DFT results

crystal; space group; system; method; remark; formation energy from the elements [eV per atom]; observed
BeAu4S6; R-3m; -; MACE-MPA-0 (machine-learned potential); -; -0.03; -
MgZn4S4Se; R3m; -; MACE-MPA-0 (machine-learned potential); -; -0.91; -
ReLi2Cl6; R-3; -; GGA-PBEsol; "not the ground state; doubtful: it includes the strain energy of another functional's geometry"; -1.21; -
PbFe2HfO6; R32; -; WC; "not the ground state; doubtful: it includes the strain energy of another functional's geometry"; -1.88; -
tetragonal ZnV2O4; -; -; GGA-PBE; -; -2.15; -
Cs4WSO6; P3; -; LDA; -; -2.01; -
ZrNbCN; P4/mmm; -; MACE-MPA-0 (machine-learned potential); -; -1.14; -
rutile HfO2; P4_2/mnm; -; r²SCAN; doubtful: it includes the strain energy of another functional's geometry; -3.88; HfO2 (monoclinic, P21/c): formation enthalpy = -1144.7 kJ/mol (298 K)
InLiSe; C2/m; -; MACE-MPA-0 (machine-learned potential); -; -0.51; -
K2Au4CdS4; Ibam; -; GGA-PBE; -; -0.59; -
NbRu2IrO8; Cmm2; -; revTPSS; doubtful: it includes the strain energy of another functional's geometry; -1.23; -
GaAl2P3; Cm; -; PBE+D3; doubtful: it includes the strain energy of another functional's geometry; -0.60; -
Ho2Gd2B2C3; Pbam; -; PBE+U; -; -0.26; -
Lu2Pd2Pb; P4/mbm; -; WC; -; -0.83; -
NaNiS2; C2/c; -; LAK; doubtful: it includes the strain energy of another functional's geometry; -0.59; -
MnPtAs; F-43m; spins ferromagnetic; GGA-PBEsol; doubtful; -0.21; -